| Formula | Symmetry | Method | Result |
|---|---|---|---|
| AlCaGeLaN4 | P2_1 | r2SCAN+U, at the ground state's structure | estimated depth of the Ce³⁺ 5d level below the conduction band edge 0.53 eV |
| tetragonal diiron boride(112) | - | r2SCAN | surface energy per unit area 2.63 J m⁻² |
| CdS3Sc2Se | R-3m | HSE06 | computed band-gap energy 1.73 eV |
| N3V2Zr | Immm | r2SCAN | magnetic moment per atom 0.00 μ_B/atom |
| Al8B12Hf9 | P-3m1 | r2SCAN | E_form -0.71 eV per atom |
| AgLaO7Ta2 | Imma | r2SCAN | volume 13.4 Å^3/atom |
| Ba4OSb2 | Pcca | r2SCAN | crystal density 4.94 g/cc; ΔE vs. competing phases 83 meV per atom; crystal binding energy relative to isolated atoms 4.01 eV per atom |
| LaTeF | P63/mmc | HSE06 | computed smallest direct band-gap energy Eg,dir 1.62 eV |